Calculated properties

compound; case; theory; remark; result
amorphous ternary oxide containing indium and zinc in a mole ratio of 5 to 1; O atom (of those within 4 Å) whose 1s level changes most at an O vacancy holding two H (charge 0); HSE06 on r2SCAN geometries; "such values missed their lab check; a learned potential made the glass; some sites aren't minima in HSE06; some sites include a lasting rearrangement of the glass"; "¹⁷O NMR quadrupolar coupling magnitude abs(C_Q), averaged over 8 sites 3.24 MHz; minimum absolute nuclear quadrupole coupling constant C_Q of oxygen-17 among 8 sites 2.06 MHz; unsigned ¹⁷O QCC (C_Q), max. over 8 sites 4.57 MHz; site-to-site variation in the absolute ¹⁷O quadrupole coupling constant C_Q (1σ, 8 sites) 1.05 MHz; unsigned ¹⁷O QCC (C_Q), avg. of the 3 O(3 In, 1 Zn) sites 4.02 MHz; magnitude of the ¹⁷O quadrupole coupling constant C_Q (e²qQ/h), mean of 4 sites bonded to 4 In 2.32 MHz"
amorphous InGaZnO4 of low density (5.24 g/cm³); "O atom (of those within 4 Å) whose 1s level changes most at an O vacancy holding one H (charge -1; with two electrons trapped on metals)"; HSE06 on r2SCAN geometries; "such values missed their lab check; a learned potential made the glass; some sites may ionize in a larger cell; some sites include a lasting rearrangement of the glass; most sites are probably less stable than at charge +1"; "¹⁷O NMR quadrupolar coupling magnitude abs(C_Q), averaged over 30 sites 3.98 MHz; minimum absolute nuclear quadrupole coupling constant C_Q of oxygen-17 among 30 sites 1.60 MHz; unsigned ¹⁷O QCC (C_Q), max. over 30 sites 6.31 MHz; site-to-site variation in the absolute ¹⁷O quadrupole coupling constant C_Q (1σ, 30 sites) 1.33 MHz; unsigned ¹⁷O QCC (C_Q), avg. of the 3 O(1 Ga, 2 Zn) sites 4.92 MHz"